First-principles data

[r2SCAN+rVV10] Ca5GeSe6 [C2/m, #12], (111) face, terminated by Ca2Se2 over CaGeSe2: surface relaxation Δz of the outer Se atoms (relative to the slab center, outward positive) = 0.02 angstrom, surface relaxation Δz of the outer Ca atoms (relative to the slab center, outward positive) = -0.18 angstrom
[r2SCAN with HSE06 band edges] wurtzite aluminum nitride [P63mc, #186], Mo in an interstitial position (Mo(i)), in the growth regime where the defect forms most readily (remark: further charges may be stable): charge-state +4 formation energy (EF at the VB maximum) = 0.91 eV, charge-state +3 formation energy (EF at the VB maximum) = 1.65 eV, charge-state +2 formation energy (EF at the VB maximum) = 3.89 eV, charge-state +1 formation energy (EF at the VB maximum) = 6.38 eV, charge-state 0 formation energy (EF at the VB maximum) = 10.12 eV
[r2SCAN meta-GGA] Ti2GaN [P63/mmc], neutral Ti vacancy, Ti-rich: formation energy = 3.3 eV
[r2SCAN+rVV10] Sr0.257Sn0.743Te [Fm-3m, #225], random solid solution: formation enthalpy = -0.7 eV/atom
[r2SCAN with HSE06 band edges] Ca3MgO4 [Cmmm, #65], O self-interstitial (O(i)) (remark: further charges may be stable): unpaired-electron count n_unp at a net charge of +1 = 1, unpaired-electron count n_unp at a net charge of 0 = 0.00, unpaired-electron count n_unp at a net charge of -2 = 0.00
[r2SCAN+rVV10 with HSE06 band edges] stannite Cu2CdSiTe4, Mg incorporated on the Cu sublattice (Mg(Cu)): (0/+) CTL above the VBM = 1.27 eV, (0/+) CTL below the CBM = 0.02 eV
[r2SCAN+rVV10 with HSE06 band edges] bismuth triiodide [P-31m, #162], Cr incorporated on the Bi sublattice (Cr(Bi)): unpaired-electron count n_unp at a net charge of 0 = 3, unpaired-electron count n_unp at a net charge of -1 = 4
[r2SCAN meta-GGA] YGe3 [Cmcm, #63], (010) face, terminated by 2 Ge over 2 Ge: work function φ = 4.7 eV